First-principles data

SOGGA11 run on Cs2SeS2 (Cmc21), -3% uniaxial strain along [001] (remark: doubtful: it relaxed to a cell whose proportions differ from the given one's by over 8%) finished: volume per atom = 51.7 A^3/atom
DFT (r2SCAN) run on Pb6CdSnSe8 (lead cadmium tin selenide) (P2/m), uniaxially strained by -1% along [100] finished: volume per atom = 28.3 A^3/atom
r2SCAN+D3(BJ) run on W2MoReSe8 (tungsten molybdenum rhenium selenide) (Imm2), +2% (010) biaxial strain finished: volume per atom = 21.0 A^3/atom
DFT (PBEsol) run on V4Nb4Mo intermetallic (I4/mmm) finished: volume per atom = 15.2 A^3/atom
DFT (PBEsol) run on WNi3 intermetallic (P6_3/mmc) finished: volume per atom = 11.5 A^3/atom
PET-OMAD-S (machine-learned potential) run on Hf3Ge2 (P4/mbm) finished: volume per atom = 18.4 A^3/atom
DFT (r2SCAN) run on Sc6PtAl2 intermetallic (P-62m) finished: volume per atom = 21.6 A^3/atom
PET-OMAD-S (machine-learned potential) run on TlTe2 (C2/m) finished: volume per atom = 33.3 A^3/atom